## macedonite (PbTiO3), W replacing Ti
DD-RSH-CAM results
remark: spin-orbit coupling matters here, and is left out; less sure for a partly filled d or f shell
transition level above valence band (+2/+1): 2.45 eV
transition level below conduction band (+2/+1): 1.43 eV
transition level above valence band (+1/0): 3.45 eV
transition level below conduction band (+1/0): 0.43 eV

## the reaction IrCl3* + SiI3* → IrCl2* + SiClI3* on Si-terminated IrSi(011) (axes b < a < c)
RPBE//rev-vdW-DF2 results
remark: a bond is so stretched that an adsorbate may be little more than its pieces; a lower path, on which other bonds change too, may exist; the barrier may be far too high, as the path may not begin at the reactant's lowest pose; further bonds break past the saddle
activation barrier from the separately adsorbed reactants: 1.15 eV

## gaseous ClNO, name: nitrosyl chloride
ωB97M-V//ωB97X-D3(BJ) results
remark: not checked against measurements
vertical ionization energy: 11.26 eV
adiabatic ionization energy (the cation is in loosely held pieces): 10.53 eV
vertical electron affinity: 1.16 eV
adiabatic electron affinity (the anion is in loosely held pieces): 2.23 eV

## breakdown of AlH(CH3)2 already adsorbed on Al/Ir-terminated IrAl(110) into AlH(CH3)* and CH3*
r2SCAN+rVV10//rev-vdW-DF2 results
remark: the same calculation in rev-vdW-DF2 missed its lab check; it probably has a faster way to split
energy of the transition state relative to the gas-phase reactant: -2.95 eV

## interstitial O in a stack of monoclinic HfO2(010) between Mo(110) electrodes with 5.6 more O per nm², separation of 1.5 Å from the electrode's top atomic plane facing interface 2, areal concentration 9.4×10¹³ cm⁻²
LAK results
remark: one site in one model; only its sign was checked against measurements
shift of the electron barrier (positive if the effective work function rises): 0.02 eV

## amorphous SiO2 network, reaction Si-O + HCl → Si-Cl + H-O of one molecule with one Si-O bond, representative scissile bond of 1.62 Å, attacked Si center 4-fold coordinated by O, departing O 2-fold by Si with a bond angle of 140°
r2SCAN on r2SCAN+rVV10 geometries results
remark: not checked against measurements; a learned potential made the glass
energy of the molecule beside the bond before it reacts (relative to the free gas and the empty glass): -0.19 eV

## t-Hf0.5Zr0.5O2 (P42/nmc), film constrained in plane to the (111) net of the polar phase, biaxially strained by -3%, own lowest-energy orientation, alloy modeled by one Hf16Zr16O64 SQS
LDA results
remark: not checked against measurements; the tetragonal cell is distorted, and is tetragonal only on average
calculated band gap: 4.36 eV

## S at the coincidence interface of Cu(111) with N-terminated TiN(111), one solute atom per 0.66 nm², matched at 4:3 surface cells, rotated by 30°, TiN strained by -2.4% and -2.4%
r²SCAN results
remark: this method missed its lab check; an idealized interface, with no sites tried inside the TiN
Rice-Wang change in the work of separation per solute atom (negative if embrittling) (solute on the Cu fracture surface): -2.14 eV
change in the work of separation per area (solute on the Cu fracture surface): -0.52 J/m²

## slab of Si(110) whose top-layer atoms are each capped with one H, etch step (*Si)(*SiH)SiF2 + HF(g) + H2O(g) → (*SiH)SiF3 + *SiH + H2O(g) (HF breaking the Si-Si back bond, with H2O as the proton's relay; once the site has reacted with 1 HF), 1.25 nm² slab model
transition-state theory on RPBE//r2SCAN+rVV10 results
remark: r2SCAN+rVV10 missed its lab check on barriers
log10 of the rate constant of crossing the barrier in s⁻¹ (from the adsorbed state, 25 °C): -6.1
log10 of the rate constant of crossing the barrier in s⁻¹ (from the adsorbed state, 250 °C): 0.9
log10 of the rate constant of crossing the barrier in s⁻¹ (from the adsorbed state, 600 °C): 4.5

## Hf0.75Zr0.25O2, polar orthorhombic Pca21 structure, O sublattice 3.12% vacant with no charge compensation, unstressed, disorder represented by a single Hf24Zr8O62 quasirandom cell
LDA results
remark: not checked against measurements
mean static permittivity (at fixed strain): 22.2
mean optical permittivity: 5.75
static permittivity along the long axis a (at fixed strain): 19.8
static permittivity along b (at fixed strain): 24.3
static permittivity along the polar axis c (at fixed strain): 22.4

## a free-standing (010) film of 6 cation layers cut from monoclinic (P21/c) ZrO2, with 2 × (O added as a peroxide) on each face per 27 Å² cell
HSE06 on r2SCAN+rVV10 geometries results
remark: not checked against measurements
surface energy (mean of both faces, relative to the crystal and free O2 at 0 K): 1.53 J/m2
energy relative to the bulk monoclinic (P21/c) phase and free O2 at 0 K: 427.8 meV per cation
energy change from the bare film (per O added as a peroxide, taking up O2, negative if favorable): 0.199 eV
magnitude of the difference between its faces' vacuum levels: 0.01 eV
change in ionisation energy from the bare film (from the bulk band edge, mean of both faces): 0.16 eV

## initially clean m-HfO2(-111) after O → 2 F exchange at 10.7 O sites per nm², A = 1.31 nm² per surface cell
r2SCAN+rVV10 results
remark: a rebuilt layer, which a real surface needn't reach
shift of the vacuum level from the unmodified surface (against the potential deep in the slab): 2.04 eV

## Cu, Ta–vacancy pair moving on the Cu sublattice, path: the lowest for long-range travel
GGA-PBEsol results
remark: a rival form or path lies close; this method missed its lab check
migration barrier at a hydrostatic volume change of -1.5%: 0.740 eV
migration barrier at a hydrostatic volume change of +1.5%: 0.752 eV
migration barrier at -2% biaxial strain in the (111) plane in the most favourable orientation: 0.681 eV
migration barrier at +2% biaxial strain in the (111) plane in the most favourable orientation: 0.688 eV
migration barrier at -1% strain under uniaxial stress along [100] in the most favourable orientation: 0.721 eV
migration barrier at +1% strain under uniaxial stress along [100] in the most favourable orientation: 0.699 eV

## splitting of surface-bound RuO into adsorbed ruthenium and oxygen atoms on Ru(10-11)
rev-vdW-DF2 results
remark: this method missed its lab check
activation barrier from the adsorbed reactant: 0.22 eV

## e + CH2BrI → Br + CH2I+ + 2e (dissociative ionization, gas phase)
CCSD(T)//ωB97X-D3(BJ) results
thermochemical threshold energy at 0 K: 10.96 eV

## tetragonal (P42/nmc) HfO2 with Mg on 3.12% of the cation sites and compensating vacancies on 1.56% of the O sites, clamped to the polar phase's (111) plane at -1% biaxial strain, in its own lowest orientation, one quasi-random Hf31MgO63 cell
HSE06 on r2SCAN+rVV10 geometries results
remark: not checked against measurements; the tetragonal cell is distorted, and is tetragonal only on average
calculated band gap (counting any defect levels): 6.04 eV

## organosilicate glass (SiCOH) with CH2 as a quarter of its bridges (modelled as Si32C16O48H32), one CH4 molecule, at one cell's lowest site, centred 2.69 Å from the nearest atom of the undisturbed glass, closest contact H to H 2.36 Å, at rest
r2SCAN+rVV10 results
remark: the glass is a bond-switching model
harmonic wavenumber of the guest with the glass held still (highest mode): 3140 cm-1
harmonic wavenumber of the guest with the glass held still (2nd highest mode): 3130 cm-1
harmonic wavenumber of the guest with the glass held still (3rd highest mode): 3110 cm-1
harmonic wavenumber of the guest with the glass held still (4th highest mode): 3000 cm-1
harmonic wavenumber of the guest with the glass held still (5th highest mode): 1540 cm-1
harmonic wavenumber of the guest with the glass held still (6th highest mode): 1540 cm-1

## the reaction CH2CHCHC* → CHCHCHC* + H* on Rh(111)
rev-vdW-DF2 results
remark: this method missed its lab check
activation barrier from the adsorbed reactant: 0.61 eV

## I in place of one Ni atom 3.8 Å below the Si-terminated NiSi2(111) surface, I relaxes off the site
RPBE on rescaled rev-vdW-DF2 geometries results
remark: the same calculation in rev-vdW-DF2 missed its lab check on pure metals; a host atom moved far off its site; metastable, as a structure with a displaced host atom lies lower
substitution energy (I taken from gaseous HI minus ½ H2, Ni returned to ferromagnetic solid Ni): 6.57 eV

## gas-phase dissociative ionization e⁻ + AlCl2(NMe3) → AlCl2 + NMe3⁺ + 2 e⁻
CCSD(T)//ωB97X-D3(BJ) results
remark: not checked against measurements
thermochemical threshold energy at 0 K: 9.30 eV

## Cl-covered Si(001)-(2×1) with rebonded SB step edges, apart from the reacting sites, reaction Cl* + H* → HCl(g) (recombinative desorption) at two neighbouring rebonded atoms at a step's foot (Si-Cl and Ge-H), lateral cell area of 4.73 nm²
RPBE//r2SCAN+rVV10 results
remark: not checked against measurements
reaction energy (to the separated products): 2.31 eV
reaction energy (to the adsorbed products, before desorption): 2.05 eV
desorption energy of the gaseous product: 0.26 eV

## gaseous SiH3(vinyl)⁺, doublet, cation of: vinylsilane
ωB97X-D3(BJ) results
Hirshfeld charge on the Si atom: 0.46 e
Hirshfeld charge on each lone H on the central Si: -0.01 e
Hirshfeld charge on the vinyl ligand: 0.58 e
Hirshfeld spin population on the Si atom: 0.07
lowest Hirshfeld spin population on one lone H on the central Si: 0.00
highest Hirshfeld spin population on one lone H on the central Si: 0.05

## SiF4(ads) on Mo(321)
rev-vdW-DF2 results
longest F-Si bond length within the adsorbate: 1.59 Å

## SiH3(ads) on δ-Ni2Si(100), Ni termination, axes chosen so that b < a < c, lateral cell area: 1.05 nm²
r2SCAN+rVV10//rev-vdW-DF2 results
remark: not checked against measurements
mean formation energy per adsorbate (7.6 per nm², against SiH4(g) and H2(g)): -0.94 eV

## Ta [Im-3m], free-standing 0.7 nm thick (110) film, 3 atomic layers, with 6.5 O atoms/nm² adsorbed in an ordered layer on the top face, 300 K, current along [1-1-1]
RPBE on rescaled r2SCAN geometries results
remark: not checked against measurements
ballistic conductance per width (Fermi level shifted by -0.2 eV): 7.70 G₀/nm
ballistic conductance per width (Fermi level shifted by -0.1 eV): 8.05 G₀/nm
ballistic conductance per width (Fermi level shifted by +0.1 eV): 8.22 G₀/nm
ballistic conductance per width (Fermi level shifted by +0.2 eV): 8.49 G₀/nm

## 4H-SiC (P63mc) with Sb on 6.25% of the C sites (3.0×10²¹ cm⁻³), periodic array of neutral dopants, site beside 4 Si (hexagonal), at the undoped r2SCAN lattice, site symmetry 3m, no spin-orbit coupling
TASK on r2SCAN geometries results
remark: not checked against measurements; another form is close in energy, and other methods may prefer it; the valence band edge is ill-defined
calculated mean energy of the second-lowest majority-spin impurity band in the gap (above the valence band edge): 1.00 eV
calculated bottom of the second-lowest majority-spin impurity band in the gap (above the valence band edge): -0.010 eV
calculated top of the second-lowest majority-spin impurity band in the gap (above the valence band edge): 1.89 eV
filling of the second-lowest majority-spin impurity band in the gap: 100 %
share on Sb of the second-lowest majority-spin impurity band in the gap: 43 %
share on Sb's neighbors of the second-lowest majority-spin impurity band in the gap: 20 %

## the gas-phase reaction B(NMe2)2(OiPr) → B(NMe2)2 + OiPr
a collision-limit estimate on r2SCAN-D4//PBE0-D3(BJ) results
remark: not checked against measurements
log10 of an upper bound on the high-pressure rate constant in s⁻¹ (200 °C): -34.6
log10 of an upper bound on the high-pressure rate constant in s⁻¹ (300 °C): -25.0
log10 of an upper bound on the high-pressure rate constant in s⁻¹ (400 °C): -18.2

## W [Im-3m], free-standing 0.63 nm thick (100) film, 4 atomic layers, 300 K, current along [011]
RPBE on rescaled r2SCAN geometries results
remark: not checked against measurements; functionals differ widely on its moments
ballistic conductance per width: 8.21 G₀/nm
ballistic conductance per cross-sectional area: 0.994 ×10¹⁵ S/m²
ratio to the bulk's ballistic conductance per area: 1.21
ratio to the bulk's conductivity (at the same constant relaxation time): 0.543

## S substituting for Al at the Σ3 (111)[1-10] symmetric tilt grain boundary in CsCl-type NiAl, one solute atom per 0.57 nm²
RPBE results
remark: not checked against measurements
Rice-Wang change in the work of separation per solute atom (negative if embrittling) (solute at its most stable site on either fracture surface): -2.29 eV

## a-InGaO (In:Ga = 1:1), Ga atom (bonded to 4 O; to 5 O without the defect; 3.52 Å from the defect) at an O vacancy holding one H (charge -1; as H on metal; the missing O was bonded to 2 In and 1 Ga; nearest metals Ga at 1.7 Å, In at 2.3 Å, In at 2.4 Å, Ga at 3.1 Å and In at 3.2 Å)
LAK on r2SCAN geometries results
remark: such values missed their lab check; a learned potential made the glass; metals trap two of the electrons, and in HSE06 such forms are almost never as stable as charge +1
quadrupole coupling C_Q of ⁷¹Ga: -18.9 MHz

## a-InGaZnO4 at a low density of 5.24 g/cm³, O atom (bonded to 1 In and 2 Ga at 1.82 to 2.05 Å), melt-quench model no. 5, without defects
LAK on r2SCAN geometries results
remark: such values missed their lab check; a learned potential made the glass
quadrupole coupling C_Q of ¹⁷O: 4.64 MHz

## loss of H⁺ from the neutral complex [TaO(C2H4NO2)(OH)2(H2O)] to give [TaO(C2H4NO2)(OH)3]⁻ in water, ligand, in any protonation state: glycinate
ωB97M-V/C-PCM//B3LYP-D4 with no outer waters and a literature proton hydration energy results
remark: the same calculation in ωB97M-V/SMD missed its lab check
pKa at 25 °C: 3.8